Relaxed structures from a DFT study of a free-standing (001) film of 6 cation layers cut from monoclinic (P21/c) ZrO2; 2×1 cell, bare, doped with 1 Sn for Zr per 54 Å² cell

They can include metastable forms, forms that only their symmetry keeps from distorting, and reference structures, such as a clean host or a free molecule. Many lattices were held, and may come from another functional. Learned potentials proposed many of the starting structures, and made any amorphous part.

A film (48 O, 1 Sn and 23 Zr atoms), relaxed in r2SCAN+rVV10:
72
Lattice="10.2594 0 0 0 5.2336 0 0 0 29.3" pbc="T T F"
O 9.229 1.499 6.979
O 4.011 4.393 7.025
O 6.878 4.359 6.993
O 1.056 4.092 7.174
Zr 8.032 0.36 8
Zr 5.491 3.412 7.967
Zr 0.084 2.698 8.119
Zr 2.547 4.876 8.245
O 1.619 1.491 8.628
O 6.682 1.778 8.569
O 8.987 4.016 9.114
O 3.899 3.629 9.425
O 3.852 0.961 9.556
O 9.111 1.369 9.66
O 6.364 4.14 9.719
O 1.252 3.858 9.837
Zr 2.616 2.316 10.477
Zr 7.588 2.526 10.46
Zr 9.997 5.023 10.815
Zr 4.815 5.009 10.885
O 6.362 1.183 11.321
O 1.242 1.082 11.365
O 8.444 3.933 11.774
O 3.291 3.877 11.916
O 3.693 1.294 12.162
O 8.8 1.33 12.202
O 0.577 4.143 12.583
O 5.785 4.099 12.56
Zr 2.138 0.195 13.129
Zr 7.285 0.24 13.115
Zr 4.421 2.836 13.503
Zr 9.554 2.826 13.483
O 0.857 1.542 14.009
O 5.982 1.532 13.994
O 8.024 3.948 14.431
O 2.876 3.946 14.503
O 3.276 1.295 14.765
O 8.385 1.287 14.828
O 0.17 3.704 15.263
O 5.297 3.698 15.25
Zr 1.731 2.407 15.763
Zr 6.85 2.405 15.779
Zr 4.015 5.045 16.14
Zr 9.123 4.989 16.139
O 0.356 1.146 16.699
O 5.574 1.096 16.697
O 2.465 3.946 17.098
O 7.617 3.893 17.055
O 2.857 1.364 17.358
O 7.965 1.282 17.487
O 10.066 4.03 17.925
O 4.93 4.141 17.886
Zr 1.322 0.238 18.373
Zr 6.42 0.192 18.462
Zr 8.843 2.677 18.774
Zr 3.538 2.942 18.793
O 4.863 1.368 19.444
O 10.008 1.025 19.531
O 7.359 3.841 19.596
O 2.375 4.375 19.68
O 2.194 1.718 19.852
O 7.401 1.185 20.152
O 4.586 3.784 20.625
O 9.817 3.396 20.697
Zr 3.626 0.392 21.018
Zr 6.095 2.546 21.156
Sn 0.633 1.77 21.288
Zr 8.438 4.861 21.264
O 5.084 1.185 22.112
O 2.115 0.876 22.234
O 9.454 0.904 22.321
O 7.209 3.754 22.276

A film (48 O, 1 Sn and 23 Zr atoms), relaxed in r2SCAN+rVV10:
72
Lattice="10.2594 0 0 0 5.2336 0 0 0 29.4" pbc="T T F"
O 9.243 1.514 7.018
O 6.891 4.372 7.036
O 4.023 4.404 7.064
O 1.065 4.111 7.215
Zr 8.047 0.374 8.038
Zr 5.503 3.423 8.009
Zr 0.098 2.713 8.159
Zr 2.561 4.892 8.285
O 6.698 1.79 8.608
O 1.637 1.51 8.661
O 8.997 4.027 9.157
O 3.911 3.645 9.465
O 3.869 0.976 9.593
O 9.126 1.38 9.699
O 6.375 4.148 9.764
O 1.261 3.87 9.877
Zr 2.629 2.33 10.514
Zr 7.603 2.538 10.5
Zr 4.828 5.024 10.925
Zr 10.007 5.035 10.857
O 1.258 1.088 11.393
O 6.374 1.196 11.359
O 8.449 3.948 11.818
O 3.3 3.892 11.954
O 3.706 1.31 12.198
O 8.812 1.346 12.242
O 5.789 4.122 12.609
O 0.58 4.164 12.63
Zr 2.15 0.21 13.162
Zr 7.296 0.257 13.157
Zr 4.431 2.849 13.543
Zr 9.556 2.845 13.528
O 0.872 1.57 14.029
O 5.998 1.555 14.031
O 2.881 3.957 14.54
O 8.023 3.969 14.483
O 3.286 1.3 14.798
O 8.396 1.308 14.872
O 0.163 3.706 15.317
O 5.297 3.699 15.302
Zr 1.739 2.416 15.791
Zr 6.858 2.417 15.827
Zr 4.013 5.047 16.178
Zr 9.126 5.011 16.186
O 0.386 1.134 16.705
O 5.578 1.092 16.718
O 7.612 3.915 17.116
O 2.463 3.951 17.14
O 2.869 1.373 17.391
O 7.959 1.317 17.54
O 4.911 4.153 17.944
O 10.048 4.089 17.981
Zr 1.344 0.252 18.405
Zr 6.41 0.207 18.494
Zr 8.825 2.749 18.829
Zr 3.536 2.926 18.842
O 10.08 1.197 19.5
O 4.909 1.373 19.479
O 7.27 3.843 19.669
O 2.283 4.282 19.738
O 2.259 1.612 19.899
O 7.421 1.151 20.24
O 4.503 3.724 20.692
O 9.683 3.47 20.754
Zr 3.559 0.34 21.079
Zr 6.028 2.492 21.217
Zr 0.616 1.814 21.317
Sn 8.287 4.828 21.337
O 9.485 0.821 22.243
O 5.033 1.127 22.165
O 2.078 0.823 22.28
O 7.105 3.689 22.382

A film (48 O, 1 Sn and 23 Zr atoms), relaxed in r2SCAN+rVV10:
72
Lattice="10.2594 0 0 0 5.2336 0 0 0 29.3" pbc="T T F"
O 9.228 1.5 6.995
O 4.009 4.393 7.037
O 6.877 4.361 7.008
O 1.052 4.096 7.188
Zr 8.031 0.362 8.015
Zr 5.49 3.412 7.98
Zr 0.082 2.701 8.133
Zr 2.546 4.88 8.257
O 1.619 1.496 8.64
O 6.683 1.78 8.582
O 8.985 4.017 9.131
O 3.897 3.633 9.438
O 3.853 0.965 9.565
O 9.112 1.37 9.674
O 6.362 4.14 9.733
O 1.249 3.862 9.852
Zr 2.616 2.319 10.488
Zr 7.589 2.529 10.474
Zr 9.995 5.026 10.83
Zr 4.814 5.014 10.896
O 6.362 1.184 11.329
O 1.241 1.085 11.376
O 8.44 3.938 11.789
O 3.287 3.883 11.929
O 3.693 1.3 12.169
O 8.799 1.336 12.216
O 5.779 4.11 12.575
O 0.571 4.15 12.603
Zr 2.137 0.202 13.137
Zr 7.283 0.246 13.129
Zr 4.418 2.841 13.514
Zr 9.547 2.832 13.499
O 0.852 1.548 14.019
O 5.989 1.551 13.993
O 8.016 3.954 14.448
O 2.867 3.949 14.516
O 3.272 1.297 14.767
O 8.386 1.293 14.845
O 0.154 3.699 15.292
O 5.289 3.698 15.264
Zr 1.722 2.404 15.772
Zr 6.855 2.417 15.787
Zr 3.998 5.042 16.142
Zr 9.12 5.001 16.164
O 0.365 1.137 16.715
O 5.571 1.091 16.668
O 2.445 3.945 17.114
O 7.611 3.904 17.074
O 2.855 1.361 17.356
O 7.959 1.308 17.514
O 4.902 4.159 17.898
O 10.045 4.066 17.965
Zr 1.331 0.235 18.397
Zr 6.388 0.228 18.449
Zr 8.808 2.731 18.82
Zr 3.531 2.922 18.794
O 4.896 1.383 19.412
O 10.033 1.113 19.56
O 7.284 3.912 19.611
O 2.314 4.29 19.718
O 2.247 1.617 19.855
O 7.409 1.286 20.186
O 4.531 3.729 20.645
O 9.703 3.475 20.718
Zr 3.608 0.371 21.047
Sn 6.074 2.557 21.134
Zr 0.648 1.833 21.311
Zr 8.351 4.89 21.301
O 5.105 1.147 22.083
O 2.128 0.852 22.253
O 9.527 0.873 22.291
O 7.164 3.72 22.305

A film (48 O, 1 Sn and 23 Zr atoms), relaxed in r2SCAN+rVV10:
72
Lattice="10.2594 0 0 0 5.2336 0 0 0 29.3" pbc="T T F"
O 9.219 1.483 6.99
O 6.87 4.344 7.001
O 4.004 4.389 7.035
O 1.049 4.074 7.184
Zr 8.02 0.346 8.01
Zr 5.481 3.4 7.975
Zr 0.074 2.683 8.129
Zr 2.537 4.862 8.256
O 1.608 1.475 8.638
O 6.672 1.765 8.578
O 8.977 4.002 9.122
O 3.887 3.612 9.432
O 3.839 0.946 9.574
O 9.101 1.354 9.671
O 6.353 4.127 9.727
O 1.24 3.842 9.849
Zr 2.604 2.302 10.492
Zr 7.578 2.512 10.47
Zr 9.988 5.009 10.824
Zr 4.803 4.99 10.894
O 6.349 1.168 11.329
O 1.232 1.067 11.375
O 8.437 3.918 11.78
O 3.281 3.859 11.923
O 3.68 1.276 12.188
O 8.789 1.315 12.213
O 0.567 4.135 12.6
O 5.776 4.081 12.565
Zr 2.126 0.183 13.149
Zr 7.268 0.229 13.12
Zr 4.412 2.824 13.515
Zr 9.548 2.81 13.49
O 0.857 1.537 14.014
O 5.97 1.518 14.004
O 8.011 3.935 14.433
O 2.872 3.94 14.507
O 3.27 1.297 14.818
O 8.374 1.272 14.839
O 0.143 3.665 15.285
O 5.298 3.694 15.253
Zr 1.724 2.405 15.783
Zr 6.847 2.391 15.798
Zr 9.071 4.961 16.135
Zr 4.039 5.032 16.157
O 0.37 1.065 16.679
O 5.569 1.1 16.705
O 2.469 3.934 17.082
O 7.62 3.852 17.064
O 7.987 1.251 17.52
O 2.795 1.379 17.47
O 10.051 3.997 17.938
O 4.939 4.154 17.884
Sn 1.275 0.139 18.264
Zr 6.409 0.212 18.502
Zr 3.56 2.953 18.842
Zr 8.85 2.659 18.855
O 4.989 1.435 19.431
O 10.24 1.11 19.547
O 7.35 3.866 19.611
O 2.416 4.532 19.612
O 7.502 1.221 20.179
O 2.475 1.942 20.236
O 4.634 3.857 20.598
O 9.752 3.409 20.719
Zr 3.603 0.392 21.111
Zr 6.09 2.562 21.141
Zr 8.419 4.844 21.296
Zr 0.719 1.774 21.388
O 5.061 1.27 22.155
O 2.031 0.529 22.279
O 9.5 0.881 22.31
O 7.188 3.752 22.308

A film (48 O, 1 Sn and 23 Zr atoms), relaxed in r2SCAN+rVV10:
72
Lattice="10.2594 0 0 0 5.2336 0 0 0 29.3" pbc="T T F"
O 9.184 1.461 6.987
O 6.828 4.318 7.011
O 3.965 4.355 7.041
O 1.009 4.054 7.186
Zr 7.989 0.321 8.007
Zr 5.441 3.37 7.985
Zr 0.039 2.659 8.129
Zr 2.5 4.836 8.261
O 1.576 1.453 8.636
O 6.634 1.733 8.58
O 8.936 3.974 9.122
O 3.847 3.586 9.439
O 3.803 0.918 9.578
O 9.065 1.324 9.669
O 6.311 4.09 9.744
O 1.199 3.814 9.85
Zr 2.563 2.273 10.494
Zr 7.541 2.479 10.47
Zr 9.941 4.976 10.829
Zr 4.766 4.967 10.903
O 6.305 1.149 11.345
O 1.189 1.035 11.374
O 8.39 3.88 11.779
O 3.238 3.834 11.927
O 3.64 1.256 12.186
O 8.747 1.272 12.212
O 0.525 4.094 12.598
O 5.713 4.085 12.605
Zr 2.091 0.14 13.14
Zr 7.219 0.218 13.144
Zr 4.355 2.799 13.53
Zr 9.502 2.771 13.483
O 0.801 1.476 14.021
O 5.938 1.529 14.035
O 7.978 3.903 14.414
O 2.807 3.904 14.515
O 3.226 1.251 14.791
O 8.331 1.264 14.844
O 0.085 3.596 15.292
O 5.215 3.676 15.292
Zr 1.653 2.32 15.78
Zr 6.825 2.456 15.804
Zr 9.079 4.965 16.13
Zr 3.978 5.026 16.168
O 0.402 0.949 16.709
O 5.504 1.15 16.739
O 7.381 4.164 16.931
O 2.453 3.858 17.095
O 2.802 1.288 17.382
O 7.943 1.503 17.516
O 9.905 3.966 17.914
O 4.8 4.217 18.039
Zr 6.428 0.247 18.43
Zr 1.311 5.206 18.4
Zr 3.523 2.747 18.753
Sn 8.862 2.624 18.982
O 10.174 1.104 19.478
O 5.021 1.474 19.572
O 7.369 3.973 19.57
O 1.967 3.594 19.67
O 2.463 1.027 19.852
O 7.575 1.367 20.167
O 9.76 3.466 20.705
O 4.506 3.851 20.83
Zr 1.041 2.006 21.118
Zr 6.232 2.817 21.166
Zr 8.644 5.075 21.228
Zr 3.968 0.541 21.29
O 9.968 0.934 22.144
O 5.486 1.345 22.22
O 2.535 1.462 22.313
O 7.324 4.039 22.257

A film (48 O, 1 Sn and 23 Zr atoms), relaxed in r2SCAN+rVV10:
72
Lattice="10.2594 0 0 0 5.2336 0 0 0 29.3" pbc="T T F"
O 9.212 1.5 6.989
O 3.994 4.399 7.038
O 6.86 4.36 7.004
O 1.042 4.091 7.184
Zr 8.014 0.363 8.009
Zr 5.473 3.414 7.979
Zr 0.066 2.7 8.129
Zr 2.53 4.879 8.259
O 1.599 1.492 8.644
O 6.664 1.78 8.577
O 8.97 4.019 9.119
O 3.88 3.631 9.439
O 3.833 0.964 9.57
O 9.094 1.37 9.669
O 6.346 4.142 9.731
O 1.233 3.861 9.849
Zr 2.595 2.318 10.491
Zr 7.572 2.528 10.468
Zr 9.977 5.024 10.826
Zr 4.799 5.013 10.897
O 6.342 1.19 11.333
O 1.218 1.089 11.383
O 8.429 3.928 11.773
O 3.271 3.88 11.929
O 3.673 1.297 12.177
O 8.782 1.321 12.212
O 0.562 4.139 12.595
O 5.757 4.119 12.581
Zr 2.122 0.192 13.139
Zr 7.258 0.254 13.135
Zr 4.394 2.843 13.518
Zr 9.54 2.816 13.482
O 0.831 1.518 14.036
O 5.977 1.571 14.007
O 8.02 3.942 14.408
O 2.841 3.95 14.524
O 3.26 1.302 14.779
O 8.363 1.295 14.846
O 0.136 3.667 15.285
O 5.259 3.716 15.258
Zr 1.698 2.383 15.783
Zr 6.848 2.476 15.79
Zr 9.117 5.001 16.132
Zr 3.998 5.057 16.153
O 0.379 1.071 16.732
O 5.57 1.131 16.688
O 7.455 4.152 16.931
O 2.448 3.912 17.122
O 2.846 1.328 17.374
O 7.978 1.487 17.523
O 4.884 4.181 17.924
O 9.986 3.975 17.951
Zr 1.328 0.145 18.397
Zr 6.455 0.204 18.4
Zr 3.549 2.885 18.783
Sn 8.901 2.598 18.963
O 4.928 1.373 19.44
O 10.06 0.992 19.616
O 7.368 3.843 19.553
O 2.316 4.223 19.735
O 2.265 1.553 19.853
O 7.481 1.21 20.155
O 4.568 3.731 20.643
O 9.801 3.406 20.75
Zr 3.679 0.341 21.006
Zr 6.109 2.538 21.13
Zr 8.454 4.872 21.245
Zr 0.759 1.773 21.366
O 5.164 1.131 22.083
O 7.225 3.752 22.25
O 2.247 0.839 22.283
O 9.63 0.797 22.311

A film (48 O, 1 Sn and 23 Zr atoms), relaxed in r2SCAN+rVV10:
72
Lattice="10.2594 0 0 0 5.2336 0 0 0 29.3" pbc="T T F"
O 9.193 1.501 6.995
O 3.976 4.4 7.021
O 6.849 4.369 6.991
O 1.023 4.092 7.176
Zr 7.993 0.365 8.015
Zr 5.459 3.42 7.959
Zr 0.048 2.705 8.127
Zr 2.514 4.882 8.245
O 1.58 1.494 8.634
O 6.646 1.789 8.569
O 8.955 4.024 9.123
O 3.87 3.635 9.423
O 3.819 0.969 9.549
O 9.071 1.377 9.679
O 6.336 4.156 9.707
O 1.221 3.866 9.839
Zr 2.581 2.321 10.472
Zr 7.549 2.543 10.462
Zr 9.968 5.03 10.827
Zr 4.786 5.02 10.878
O 6.341 1.181 11.311
O 1.209 1.094 11.372
O 8.418 3.929 11.779
O 3.253 3.888 11.909
O 3.664 1.302 12.156
O 8.785 1.315 12.241
O 5.753 4.099 12.54
O 0.552 4.149 12.591
Zr 2.107 0.208 13.139
Zr 7.258 0.229 13.112
Zr 9.542 2.827 13.505
Zr 4.357 2.854 13.483
O 0.836 1.547 14.027
O 5.954 1.553 13.955
O 7.995 3.959 14.435
O 2.868 3.986 14.505
O 3.262 1.334 14.764
O 8.346 1.296 14.888
O 5.273 3.72 15.227
O 0.16 3.707 15.27
Sn 6.799 2.448 15.659
Zr 1.71 2.414 15.792
Zr 4.033 5.09 16.144
Zr 9.098 4.963 16.207
O 0.378 1.12 16.723
O 5.667 1.107 16.689
O 7.69 3.615 17.042
O 2.48 3.953 17.1
O 2.88 1.364 17.358
O 8.087 1.018 17.66
O 4.921 4.18 17.866
O 10.082 4.001 17.95
Zr 1.346 0.204 18.397
Zr 6.403 0.206 18.52
Zr 8.839 2.626 18.794
Zr 3.563 2.936 18.786
O 4.926 1.413 19.441
O 10.074 1.009 19.615
O 7.352 3.857 19.581
O 2.34 4.281 19.716
O 2.279 1.625 19.851
O 7.436 1.228 20.211
O 4.621 3.821 20.586
O 9.766 3.412 20.677
Zr 3.633 0.388 21.029
Zr 6.107 2.576 21.164
Zr 8.459 4.877 21.234
Zr 0.688 1.805 21.327
O 5.073 1.231 22.115
O 2.162 0.807 22.255
O 9.568 0.856 22.309
O 7.232 3.78 22.273

A film (48 O, 1 Sn and 23 Zr atoms), relaxed in r2SCAN+rVV10:
72
Lattice="10.2594 0 0 0 5.2336 0 0 0 29.3" pbc="T T F"
O 9.202 1.467 7.011
O 6.859 4.346 6.989
O 3.984 4.396 7.022
O 1.03 4.053 7.18
Zr 7.996 0.336 8.027
Zr 5.461 3.402 7.951
Zr 0.052 2.674 8.143
Zr 2.511 4.855 8.246
O 6.649 1.769 8.564
O 1.575 1.457 8.65
O 8.96 3.999 9.131
O 3.862 3.604 9.415
O 3.818 0.944 9.558
O 9.072 1.355 9.702
O 6.33 4.135 9.702
O 1.229 3.838 9.85
Zr 2.587 2.293 10.498
Zr 7.543 2.524 10.455
Zr 9.982 5.002 10.845
Zr 4.756 4.976 10.871
O 6.328 1.157 11.3
O 1.214 1.07 11.389
O 8.422 3.889 11.782
O 3.292 3.821 11.924
O 3.677 1.243 12.174
O 8.77 1.274 12.284
O 5.77 4.07 12.541
O 0.568 4.125 12.595
Sn 7.222 0.179 13.028
Zr 2.114 0.178 13.163
Zr 4.439 2.782 13.523
Zr 9.521 2.828 13.541
O 6.059 1.513 14.013
O 0.873 1.559 14.035
O 8.039 4.133 14.421
O 2.897 3.94 14.508
O 3.294 1.294 14.777
O 8.5 1.502 14.985
O 5.303 3.675 15.244
O 0.181 3.75 15.285
Zr 1.747 2.436 15.78
Zr 6.875 2.435 15.837
Zr 4.051 5.049 16.148
Zr 9.153 5.08 16.162
O 5.606 1.092 16.704
O 0.398 1.196 16.757
O 7.661 3.939 17.069
O 2.491 3.971 17.115
O 2.897 1.385 17.363
O 7.977 1.322 17.561
O 4.956 4.143 17.894
O 10.087 4.096 17.961
Zr 1.373 0.256 18.406
Zr 6.441 0.218 18.49
Zr 8.878 2.742 18.819
Zr 3.571 2.937 18.805
O 4.927 1.388 19.45
O 10.079 1.115 19.579
O 7.343 3.871 19.623
O 2.342 4.298 19.723
O 2.287 1.634 19.869
O 7.441 1.216 20.202
O 4.586 3.778 20.636
O 9.769 3.478 20.718
Zr 3.631 0.376 21.043
Zr 6.099 2.55 21.171
Zr 0.685 1.835 21.331
Zr 8.412 4.888 21.294
O 5.101 1.182 22.124
O 2.158 0.835 22.262
O 9.554 0.895 22.307
O 7.21 3.752 22.311

A film (48 O, 1 Sn and 23 Zr atoms), relaxed in r2SCAN+rVV10:
72
Lattice="10.2594 0 0 0 5.2336 0 0 0 29.3" pbc="T T F"
O 9.216 1.509 7.001
O 3.999 4.412 7.048
O 6.866 4.369 7.012
O 1.045 4.101 7.197
Zr 8.017 0.372 8.02
Zr 5.477 3.425 7.985
Zr 0.07 2.708 8.141
Zr 2.533 4.888 8.27
O 6.667 1.789 8.587
O 1.604 1.501 8.653
O 8.974 4.028 9.133
O 3.885 3.637 9.446
O 3.836 0.97 9.586
O 9.096 1.38 9.681
O 6.351 4.152 9.737
O 1.239 3.87 9.862
Zr 2.603 2.327 10.504
Zr 7.572 2.537 10.478
Zr 9.983 5.035 10.835
Zr 4.803 5.016 10.909
O 6.349 1.193 11.34
O 1.224 1.098 11.39
O 8.429 3.941 11.789
O 3.279 3.88 11.94
O 3.682 1.295 12.197
O 8.79 1.336 12.223
O 5.775 4.11 12.581
O 0.558 4.159 12.608
Zr 7.271 0.252 13.138
Zr 2.12 0.205 13.151
Zr 4.409 2.845 13.532
Zr 9.529 2.836 13.497
O 5.972 1.545 14.013
O 0.846 1.56 14.038
O 8.033 3.974 14.45
O 2.865 3.978 14.529
O 3.256 1.339 14.811
O 8.377 1.31 14.849
O 0.156 3.703 15.3
O 5.295 3.708 15.267
Sn 1.698 2.43 15.765
Zr 6.845 2.418 15.806
Zr 3.998 5.042 16.164
Zr 9.13 5.023 16.167
O 5.583 1.085 16.699
O 0.378 1.173 16.751
O 2.446 3.85 17.104
O 7.604 3.923 17.065
O 2.878 1.284 17.399
O 7.971 1.304 17.509
O 4.895 4.145 17.915
O 10.032 4.077 17.961
Zr 1.339 0.2 18.415
Zr 6.43 0.182 18.46
Zr 8.854 2.687 18.819
Zr 3.555 2.863 18.799
O 4.917 1.342 19.451
O 10.058 1.071 19.583
O 7.318 3.827 19.612
O 2.333 4.249 19.705
O 2.263 1.586 19.88
O 7.436 1.178 20.165
O 9.755 3.433 20.712
O 4.551 3.707 20.658
Zr 3.618 0.317 21.04
Zr 6.082 2.497 21.163
Zr 0.673 1.787 21.338
Zr 8.394 4.841 21.278
O 5.104 1.11 22.113
O 2.142 0.769 22.261
O 9.532 0.848 22.299
O 7.201 3.699 22.297
